Calculated properties

Q: What does r²SCAN give for W6CoPtNi4 (space group Amm2)?
A: The density of states N(E) averaged over approximately EF ± 0.4 eV is 0.748 states/eV per atom.

Q: What does TM give for PtAuAg10 (space group Cm)?
A: The density of states N(E) averaged over approximately EF ± 0.4 eV is 0.296 states/eV per atom.

Task: estimate the rVV10 result for C6H5NTe3 (space group No. 11) (at 1 GPa) (remark: doubtful).
Answer: density of states N(E) averaged over approximately EF ± 0.4 eV 0.160 states/eV per atom

Q: What does rSCAN give for Li2MgNi3H9 (lithium magnesium nickel hydride) (space group No. 164)?
A: The density of states N(E) averaged over approximately EF ± 0.4 eV is 0.133 states/eV per atom.

Q: What does GGA-PBEsol give for intermetallic Mn6Co7 (space group No. 166) (remark: doubtful: the run may have ended in a false, metastable or unconverged electronic or spin state)?
A: The density of states N(E) averaged over approximately EF ± 0.4 eV is 1.474 states/eV per atom, the DOS spin polarization near EF is -3.38 % and the highest spin magnetic moment among all atomic sites is 3.297 Bohr magnetons.

Q: What does r²SCAN give for Ta3Si5C8 (space group P3m1)?
A: The density of states N(E) averaged over approximately EF ± 0.4 eV is 0.266 states/eV per atom.

Task: estimate the r²SCAN result for intermetallic RuPtAl2 (space group No. 63).
Answer: density of states N(E) averaged over approximately EF ± 0.4 eV 0.297 states/eV per atom and relative energy vs. the P4/mmm ordering with 67% heteroatomic pairs 40.62 meV atom⁻¹

Q: What does r²SCAN+rVV10 give for TaWS2Te2 (space group P3m1) (remark: doubtful: the average over energy may be far from the value at the Fermi level itself, and can even change the other way)?
A: The density of states N(E) averaged over approximately EF ± 0.4 eV is 0.473 states/eV per atom.

Q: What does HSE give for PdCu4 (space group P42/m)?
A: The density of states N(E) averaged over approximately EF ± 0.4 eV is 0.224 states/eV per atom.

Q: What does r²SCAN give for SrMg2Ir4Si4 (strontium magnesium iridium silicide) (space group No. 121) (at 5 GPa)?
A: The density of states N(E) averaged over approximately EF ± 0.4 eV is 0.361 states/eV per atom.

Task: estimate the r²SCAN result for intermetallic Fe2Pt5Zn (space group No. 139) (antiferromagnetic order between adjacent (001) planes).
Answer: density of states N(E) averaged over approximately EF ± 0.4 eV 0.629 states/eV per atom, highest spin magnetic moment among all atomic sites 3.327 Bohr magnetons and E − EFM (reference started ferromagnetic) -1.03 meV per Fe atom

Task: estimate the LDA result for ordered In0.5Ga0.5Se0.125S0.125Te0.75 (space group No. 6).
Answer: density of states N(E) averaged over approximately EF ± 0.4 eV 0.388 states/eV per atom